Computed values

crystal & space group & system & functional & remark & result \\
\hline
AlN(0001), with NH2 on three in four of the top Al atoms and NH3 on the rest & - & band of the N-H stretch of hydrogen-bonded NH3 bonded to Al (the lower in wavenumber of 2 such; 3 modes per cell), 1.0 nm² cell & PBEsol & the slab has an unscreened polarization field & harmonic wavenumber (intensity-weighted mean) 2765 cm-1 \\
(-111) facet of monoclinic HfO₂ hydroxylated to 2.3 terminal and 2.3 bridging OH sites per nm² & - & band of the bend of OH bonded to Hf (one mode per cell) at the reacting site before the step O-H* + Hf(OMe)4 → O-Hf(OMe)3* + MeOH, 1.3 nm² cell & PBEsol & such values missed their lab check in r2SCAN+rVV10 & harmonic wavenumber 689 cm-1 \\
β-Si3N4(0001) with 6.0 NH2 and 6.0 NH per nm² & - & band of the antisymmetric N-H stretch of NH2 bonded to Si (2 modes per cell) at the reacting site after the step N-MoF5* + NH3 → N-MoF4(NH2)* + HF (earlier: MoF6 binds at N-H and loses F as HF; one surface proton had also moved), 1.5 nm² cell & rev-vdW-DF2 & such values missed their lab check in r2SCAN+rVV10; the product may have lower forms & harmonic wavenumber (intensity-weighted mean) 3498 cm-1 \\
diamond cubic Si & Fd-3m & C on Si's site next to Zn on Si's site, charge -1, Cs but nearly C3v symmetry, local vibrational mode: the highest of 3 & r²SCAN & - & harmonic wavenumber 670 cm-1; harmonic wavenumber (64-site cell, one k-point) 639 cm-1; harmonic wavenumber (¹³C in place of ¹²C at the defect's C) 648 cm-1; harmonic wavenumber (³⁰Si in place of ²⁸Si at a Si 1.94 Å from the defect's C) 667 cm-1 \\
OH-terminated amorphous SiO₂ (4.1 OH nm⁻²) & - & band of the rock of CH3 bonded to Si (the highest in wavenumber of 3 such; 2 modes per cell) at the reacting site after the step O-H* + O-SiMe2(NMe2)* → (O)2SiMe2* + HNMe2 (earlier: SiMe2(NMe2)2 binds at O-H and loses NMe2 as HNMe2), 1.5 nm² cell & rev-vdW-DF2 & such values missed their lab check in r2SCAN+rVV10; one small patch, and a learned potential made the glass; the product may have lower forms & harmonic wavenumber (intensity-weighted mean) 850 cm-1 \\
bare Cu(111) & - & band of the C-C stretch of CH bonded to two C (mixed with the bend of CH bonded to two C; the 3rd highest in wavenumber of 3 such; one mode per cell) at the reacting site after the step aniline → NHPh* + H* (aniline dissociates at a bond to H), 0.9 nm² cell & r²SCAN+rVV10 & such values missed their lab check in r2SCAN+rVV10; the product may have lower forms & harmonic wavenumber 1034 cm-1 \\
gaseous AsH3 & - & name: arsine & ωB97X-D3(BJ) & - & harmonic wavenumber (mode 1 of 6 in ascending order) 941 cm-1; harmonic wavenumber (mode 2 of 6 in ascending order) 1040 cm-1; harmonic wavenumber (mode 3 of 6 in ascending order) 1040 cm-1; harmonic wavenumber (mode 4 of 6 in ascending order) 2260 cm-1; harmonic wavenumber (mode 5 of 6 in ascending order) 2269 cm-1; harmonic wavenumber (mode 6 of 6 in ascending order) 2269 cm-1 \\
hydroxylated α-Al2O3(0001), with 15.3 bridging OH per nm² & - & band of the rock of SiH3 bonded to O (mixed with the bend of OH bonded to two Al; the higher in wavenumber of 2 such; one mode per cell) at the reacting site after the step O-H* + SiH3(NSi2H6) → O-SiH3* + disilazane, 1.4 nm² cell & r²SCAN+rVV10 & such values missed their lab check in r2SCAN+rVV10; the product may have lower forms & harmonic wavenumber 798 cm-1; harmonic wavenumber with D in place of H 642 cm-1 \\
gaseous La(OH)⁺ & - & doublet, cation of: hydroxolanthanum & ωB97X-D3(BJ) & - & harmonic wavenumber (mode 1 of 4 in ascending order) 436 cm-1; harmonic wavenumber (mode 2 of 4 in ascending order) 442 cm-1; harmonic wavenumber (mode 3 of 4 in ascending order) 653 cm-1; harmonic wavenumber (mode 4 of 4 in ascending order) 3914 cm-1 \\
monoclinic ordered Hf₀.₅Zr₀.₅O₂ & Pc, No. 7 & La(Hf)–Hᵢ pair, polar orthorhombic phase, Hf and Zr in alternate (001) planes, charge 0, C1 symmetry, local vibrational mode: the highest of 2, mainly a stretch of O-H & HSE06 at r²SCAN's lattice & - & harmonic wavenumber 3649 cm-1 \\
bare Ru(0001) surface & - & gain peak (mostly the umbrella of CH3 bonded to N) in the infrared difference spectrum (after less before, reacting groups only, field normal to the surface, 20 cm-1 line width) of the step Hf(NMe2)4 → Hf(NMe2)3* + NMe2*, 1.0 nm² cell & r²SCAN+rVV10 & such values missed their lab check in r2SCAN+rVV10; the product may have lower forms & harmonic wavenumber 1448 cm-1 \\
(0001)-oriented SiC (4H polytype) with one OH bonded to each uppermost silicon atom & - & band of the O-H stretch of hydrogen-bonded OH bonded to Si (12 modes per cell), 1.0 nm² cell & r²SCAN+rVV10 & an idealized termination & harmonic wavenumber (intensity-weighted mean) 3640 cm-1; harmonic wavenumber with D in place of H 2651 cm-1 \\
gaseous AlHBr2⁺ & - & doublet, cation of: dibromohydridoaluminium & ωB97X-D3(BJ) & - & harmonic wavenumber (mode 1 of 6 in ascending order) 146 cm-1; harmonic wavenumber (mode 2 of 6 in ascending order) 322 cm-1; harmonic wavenumber (mode 3 of 6 in ascending order) 411 cm-1; harmonic wavenumber (mode 4 of 6 in ascending order) 439 cm-1; harmonic wavenumber (mode 5 of 6 in ascending order) 468 cm-1; harmonic wavenumber (mode 6 of 6 in ascending order) 2117 cm-1 \\
OH/H-terminated Ge(100)-(2×1) (one of each per dimer, all OH on the same side of the dimer row) & - & band of the antisymmetric C-H stretch of CH3 bonded to N (the lower in wavenumber of 2 such; 9 modes per cell) at the reacting site after the step O-H* + Hf(NMe2)4 → O-Hf(NMe2)3* + HNMe2, 1.3 nm² cell & r²SCAN+rVV10 & the product may have lower forms & harmonic wavenumber (intensity-weighted mean) 2991 cm-1; anharmonic wavenumber (Morse estimate) 2856 cm-1; harmonic wavenumber with D in place of H 2214 cm-1 \\
Si2N2O & Cmc21 & N on O's site next to a vacancy of O, charge +1, Cs symmetry, local vibrational mode: the highest of 2, an asymmetric Si-N-Si stretch & HSE06 at r²SCAN's lattice & its lab check passed, but had no case like this; the structure may be metastable in r2SCAN & harmonic wavenumber 1378 cm-1 \\
monoclinic ZrO₂ & P2₁/c, No. 14 & point defect Nᵢ, charge +2, C1 symmetry, local vibrational mode: the highest of 2 & HSE06 at r²SCAN's lattice & its lab check passed, but had no case like this & harmonic wavenumber 1174 cm-1 \\
diamond(111), with one H on each top C atom & - & band of the Mo-Cl stretch of Cl bonded to Mo (mixed with the skeletal bend at Mo bonded to C, Cl and two O; one mode per cell) at the reacting site after the step C-H* + MoO2Cl2 → C-MoO2Cl* + HCl, 0.9 nm² cell & r²SCAN+rVV10 & the product may have lower forms & harmonic wavenumber 417 cm-1; harmonic wavenumber with D in place of H 417 cm-1 \\
hydroxylated (010) face of β-phase Ga₂O₃ with singly coordinated OH at 5.8 nm⁻² and bridging OH at 5.8 nm⁻² & - & band of the bend of OH bonded to Ga (the 2nd highest in wavenumber of 4 such; 2 modes per cell), 1.4 nm² cell & r²SCAN+rVV10 & such values missed their lab check in r2SCAN+rVV10; noisy force constants & harmonic wavenumber (intensity-weighted mean) 946 cm-1; harmonic wavenumber with D in place of H 718 cm-1 \\
gaseous SnCl2Br & - & name: bromodichlorotin & ωB97X-D3(BJ) & - & harmonic wavenumber (mode 1 of 6 in ascending order) 81 cm-1; harmonic wavenumber (mode 2 of 6 in ascending order) 96 cm-1; harmonic wavenumber (mode 3 of 6 in ascending order) 116 cm-1; harmonic wavenumber (mode 4 of 6 in ascending order) 266 cm-1; harmonic wavenumber (mode 5 of 6 in ascending order) 374 cm-1; harmonic wavenumber (mode 6 of 6 in ascending order) 384 cm-1 \\
gaseous AsBr2⁺ & - & singlet, cation of: arsenic dibromide & ωB97X-D3(BJ) & - & harmonic wavenumber (mode 1 of 3 in ascending order) 128 cm-1; harmonic wavenumber (mode 2 of 3 in ascending order) 370 cm-1; harmonic wavenumber (mode 3 of 3 in ascending order) 377 cm-1 \\
gaseous RhHCl⁻ & - & triplet, anion of: chlorohydridorhodium & ωB97X-D3(BJ) & - & harmonic wavenumber (mode 1 of 4 in ascending order) 255 cm-1; harmonic wavenumber (mode 2 of 4 in ascending order) 259 cm-1; harmonic wavenumber (mode 3 of 4 in ascending order) 267 cm-1; harmonic wavenumber (mode 4 of 4 in ascending order) 1697 cm-1 \\